When monoclinic AlInGa₂PSb₃ [#6] is calculated with DFT (r2SCAN), the formation energy is -0.2 eV per atom.